tetragonal Rh4Pt5Cu in P4/mmm by DFT (r2SCAN) -> formation enthalpy -0.05 eV per atom